DFT results

Q: What does r2SCAN shifted to the HSE06 gap give for GdGa₃(BO₃)₄ (space group No. 155)?
A: The n_o(589 nm) is 1.76 and the refractive index for 589 nm light polarised parallel to the c-axis is 1.70.